* AgHg2FeTe4 (I-42m, tetragonal): r²SCAN+rVV10 maximum on-site magnetic moment 3.51 Bohr magnetons, saturation magnetisation μ_0M_s 0.00 T, min(E_non-FM) − EFM -109.8 meV per magnetic atom
* Sr3Sc3Sb4 (P2/m, monoclinic): r²SCAN maximum on-site magnetic moment 0.50 Bohr magnetons, saturation magnetisation μ_0M_s 0.01 T, absolute value of the spin polarization at EF 15 %, min(E_non-FM) − EFM -39 meV per magnetic atom
* BaSnRuO5 (P-6m2): r²SCAN (remark: the magnetic order is undecided) maximum on-site magnetic moment 1.17 Bohr magnetons, saturation magnetisation μ_0M_s 0.11 T, min(E_non-FM) − EFM -31 meV per magnetic atom
* CrMn3Al2B4 (Pmm2, orthorhombic): GGA-PBEsol maximum on-site magnetic moment 0.55 Bohr magnetons, saturation magnetisation μ_0M_s 0.00 T, absolute value of the spin polarization at EF 0.00 %, min(E_non-FM) − EFM -12 meV per magnetic atom
* Ni3IrO5 (P21/c, monoclinic): r²SCAN+U maximum on-site magnetic moment 1.66 Bohr magnetons, saturation magnetisation μ_0M_s 0.00 T, absolute value of the spin polarization at EF 0.00 %, min(E_non-FM) − EFM -95 meV per magnetic atom
* GeIrO4 (P21/c, monoclinic): HSE06 maximum on-site magnetic moment 0.42 Bohr magnetons, saturation magnetisation μ_0M_s 0.00 T, min(E_non-FM) − EFM -13 meV per magnetic atom
* LiTiVC14S4 (P1): r²SCAN (remark: the magnetic order is undecided) maximum on-site magnetic moment 1.36 Bohr magnetons, saturation magnetisation μ_0M_s 0.00 T, absolute value of the spin polarization at EF 0.00 %, min(E_non-FM) − EFM -1 meV per magnetic atom
* SrCuAsF7 (P-1, triclinic): r²SCAN+rVV10 (remark: the magnetic order is undecided) maximum on-site magnetic moment 0.79 Bohr magnetons, saturation magnetisation μ_0M_s 0.08 T, min(E_non-FM) − EFM 0.0 meV per magnetic atom
* SnIr2O6 (Cmmm, orthorhombic): r²SCAN+rVV10 maximum on-site magnetic moment 0.28 Bohr magnetons, saturation magnetisation μ_0M_s 0.00 T, absolute value of the spin polarization at EF 0.00 %, min(E_non-FM) − EFM -5 meV per magnetic atom
* HfMnSiH (P4/nmm, tetragonal): r²SCAN maximum on-site magnetic moment 2.26 Bohr magnetons, saturation magnetisation μ_0M_s 0.55 T, absolute value of the spin polarization at EF 1 %, min(E_non-FM) − EFM 22 meV per magnetic atom
* Hf4Mo3Mn5 (P-6m2, hexagonal): GGA-PBEsol (remark: the magnetic order is undecided) maximum on-site magnetic moment 0.77 Bohr magnetons, saturation magnetisation μ_0M_s 0.00 T, absolute value of the spin polarization at EF 0.00 %
* GeV2Se5 (Pm, monoclinic): r²SCAN+rVV10 (remark: the magnetic order is undecided) maximum on-site magnetic moment 1.30 Bohr magnetons, saturation magnetisation μ_0M_s 0.14 T, absolute value of the spin polarization at EF 54 %, min(E_non-FM) − EFM 0.0 meV per magnetic atom
* W4MnSi2 (C2/c, monoclinic): r²SCAN maximum on-site magnetic moment 2.77 Bohr magnetons, saturation magnetisation μ_0M_s 0.03 T, absolute value of the spin polarization at EF 2 %, min(E_non-FM) − EFM -32 meV per magnetic atom
* YCr2SiC (Cmcm): r²SCAN maximum on-site magnetic moment 1.86 Bohr magnetons, saturation magnetisation μ_0M_s 0.00 T, absolute value of the spin polarization at EF 0.00 %, min(E_non-FM) − EFM -227 meV per magnetic atom
* Fe2O3 (R-3): r²SCAN+U maximum on-site magnetic moment 3.99 Bohr magnetons, saturation magnetisation μ_0M_s 1.09 T, min(E_non-FM) − EFM -162 meV per magnetic atom [lab value: Fe2O3 (α, corundum, R-3c): ordered moment 5 μB (for Fe, approximate, neutron diffraction); Fe2O3 (γ, cubic spinel structure, Fd-3m): saturation magnetisation 0.503 T (powder)]
* Cu2Cd3O5 (C2/c, monoclinic): r²SCAN+U (remark: the magnetic order is undecided) maximum on-site magnetic moment 0.66 Bohr magnetons, saturation magnetisation μ_0M_s 0.19 T, min(E_non-FM) − EFM 0.0 meV per magnetic atom
* BaFe2O4 (Cc, monoclinic): r²SCAN+U maximum on-site magnetic moment 3.99 Bohr magnetons, saturation magnetisation μ_0M_s 0.00 T [lab value: BaFe2O4 (Cmc21): ordered moment 4.58 μB (for Fe)]
* MnTiNbN2 (P4/nmm): r²SCAN maximum on-site magnetic moment 2.61 Bohr magnetons, saturation magnetisation μ_0M_s 0.00 T, absolute value of the spin polarization at EF 0.00 %, min(E_non-FM) − EFM -130 meV per magnetic atom
* Ag2CuSbO4 (P1, triclinic): r²SCAN+rVV10 (remark: the magnetic order is undecided) maximum on-site magnetic moment 0.82 Bohr magnetons, saturation magnetisation μ_0M_s 0.07 T, absolute value of the spin polarization at EF 74 %, min(E_non-FM) − EFM -6 meV per magnetic atom
* Fe3CoN (P4/mmm, tetragonal): r²SCAN maximum on-site magnetic moment 3.15 Bohr magnetons, saturation magnetisation μ_0M_s 2.12 T, absolute value of the spin polarization at EF 67 %, min(E_non-FM) − EFM 96 meV per magnetic atom
* ZnSc2CrO6 (P21/c, monoclinic): r²SCAN+U (remark: the magnetic order is undecided) maximum on-site magnetic moment 1.62 Bohr magnetons, saturation magnetisation μ_0M_s 0.21 T, min(E_non-FM) − EFM 0.0 meV per magnetic atom
* Ni2Pd3Cu2Ag (P-4m2, tetragonal): r²SCAN maximum on-site magnetic moment 0.95 Bohr magnetons, saturation magnetisation μ_0M_s 0.25 T, absolute value of the spin polarization at EF 57 %, min(E_non-FM) − EFM 28 meV per magnetic atom
* Co2ClF3 (P42/m, tetragonal): r²SCAN+U+rVV10 maximum on-site magnetic moment 2.63 Bohr magnetons, saturation magnetisation μ_0M_s 0.00 T, min(E_non-FM) − EFM -17 meV per magnetic atom
* CaBiFeO4 (Pca21): r²SCAN+U maximum on-site magnetic moment 3.75 Bohr magnetons, saturation magnetisation μ_0M_s 0.00 T, min(E_non-FM) − EFM -179 meV per magnetic atom